Computed values

crystal & symmetry & functional & bulk modulus [GPa] \\
\hline
NiPd$_{2}$Fe & #139 & PET-OMat-S (machine-learned potential) & 137 \\